DFT results

Task: estimate the rev-vdW-DF2 result for NbSe2SnTe2 (P3m1).
Answer: ΔEf -0.3 eV per atom